compound & method & remark & energy of the substitutional Ge above the most stable state of Ge there [eV] & energy of the pair of substitutional Ge and a vacancy on Cu sites above the most stable state of Ge there [eV] \\
\hline
diffusive transport of germanium along the Σ3[11̄0](111) symmetric tilt GB in copper (fcc) & PBEsol & the same calculation in r2SCAN missed its lab check & 0.00 & 1.05 \\